Calculated properties

When Sc$_3$CuIn$_3$Si$_2$ [P-62m, no. 189] is calculated with r2SCAN, the ω$_p$ is 3.41 eV, the v$_F$,rms is 4.32 ×10⁵ m/s, the λ × ρ$_0$ is 18.8 ×10⁻¹⁶ Ω m², the smallest principal plasma frequency is 2.90 eV, the max. plasma freq. is 3.64 eV and the resistivity scaling figure of merit ρλ for the best axis is 16.5 ×10⁻¹⁶ Ω m².
When Mg$_2$RhAg [P4/mmm, no. 123] is calculated with r2SCAN, the ω$_p$ is 6.03 eV, the v$_F$,rms is 8.06 ×10⁵ m/s, the λ × ρ$_0$ is 11.4 ×10⁻¹⁶ Ω m², the smallest principal plasma frequency is 3.68 eV, the max. plasma freq. is 6.91 eV and the resistivity scaling figure of merit ρλ for the best axis is 8.70 ×10⁻¹⁶ Ω m².
We ran r2SCAN on Cu$_3$Se$_4$ [C2/m, no. 12] and found that its density of states at the Fermi energy is 0.53 per eV per atom.
When Ba$_3$ZrSn$_2$O$_9$ [P-3m1, no. 164] is calculated with r2SCAN, the valence-band separation E$_{v1}$ − E$_{v2}$ is 0.00 eV.
When RuRh5Pt6 [Immm] is calculated with r2SCAN, the formation energy per atom is -0.01 eV atom⁻¹.
When La$_2$Sc$_2$Bi$_2$P [I4/mmm, no. 139] is calculated with r2SCAN+rVV10, the electron occupation of the 5d subshell per lanthanum atom is 2.2, the occupied La 5d band center relative to the Fermi level is -2.12 eV, the electron occupation of the 4f subshell per lanthanum atom is 0.2, the occupied La 4f band center relative to the Fermi level is -1.83 eV, the electron occupation of the 3d subshell per scandium atom is 1.9 and the occupied Sc 3d band center relative to the Fermi level is -2.47 eV.
When ScRhP [P-62m, no. 189] is calculated with r2SCAN, the color coordinate L* is 71, the a* is 2, the CIELAB yellow-blue coordinate b* is -2 and the chroma (C*$_{ab}$) is 2.
When CuAu$_4$ [C2/m, no. 12] is calculated with r2SCAN, the electric field gradient (EFG) V$_{zz}$ at copper nuclei is -0.55 ×10²¹ V/m², the copper electric field gradient (EFG) asymmetry parameter is 0.35, the unsigned quadrupole coupling constant (QCC) of Cu is 2.93 MHz and the highest Cu NQR frequency is 1.50 MHz.
We ran r2SCAN+rVV10 on C$_2$H$_8$Cl$_6$CuNZr [P2$_1$/c, no. 14] and found that its bulk modulus K is 17 GPa.
When EuAsO$_2$I [P2$_1$/m, no. 11] is calculated with r2SCAN, the size of the spin moment per europium atom with spin-orbit interaction included is 6.70 μB and the net spin magnetic moment including spin–orbit interaction is 6.98 μB per formula unit.
When Co$_2$C [Pnnm, no. 58] is calculated with r2SCAN, the λ$_{dip}$ (reflectance) is 480 nm and the reflectance at the dip is 48 %.
We ran r2SCAN+U on LiUBrF4 [C2/m] and found that its unsigned quadrupole coupling constant (QCC) of Br is 68.6 MHz and its highest Br NQR frequency is 39.2 MHz.